Calculated properties

Q: What does r²SCAN+rVV10 give for free-standing monolayer 1H-MoS2 with a 21.8°, S-S-bonded 5-7 tilt boundary and one adsorbed Na atom (at the relaxed adatom position) (remark: the spin state depends on the k-mesh)?
A: The Hirshfeld spin population of Na, N↑ − N↓ is 0.00 μ_B and the net spin moment is 3 μ_B.